DFT results

P2SeS2 (space group Cm) / PBE+D3(BJ) (remark: doubtful: the cell and its end members may not have kept one structure) / energy of mixing ΔE_mix (reference states: P2Se3 and P2S3, both in space group C2/m) 10.68 meV atom⁻¹